Calculated properties

Formula & Symmetry & System & Method & Result \\
\hline
Cs2AuBr7(100) surface & I4/mmm, No. 139 & 4.0 Å film & PBEsol & ionisation energy 5.7 eV \\
Ti4CO5 & C2/m & (100) surface, 18.3 Å film & r2SCAN & vacuum work function 3.3 eV \\
Ba2H3I(11-20) surface & P-3m1, No. 164 & 8.9 Å film & r2SCAN & ionisation energy 4.1 eV \\
Ti3AgS6(11-20) surface & R-3, No. 148 & 11.7 Å film & PET-MAD-S 1.6 (machine-learned potential) & surface energy 0.5 J/m² \\
SrS6 & C2/c, No. 15 & - & PBEsol & polycrystalline shear wave velocity 1.881 km/s; Debye temperature (elastic) 213.1 K \\
ordered In0.75Ga0.25Se & R3m, No. 160 & - & LDA & theoretical energy separation between the highest filled and lowest empty states 0.156 eV; theoretical width of the largest electronic gap close to EF 0.219 eV \\
Ta3Si(110) surface & I-4, No. 82 & 14.4 Å film & PBEsol & density of states N(E) averaged over approximately EF ± 0.2 eV 0.756 states/eV per atom \\
ordered Sr0.8Ca0.2O(110) surface & I4/m, No. 87 & 11.3 Å film & HSE06 & theoretical Eg (direct) 3.320 eV \\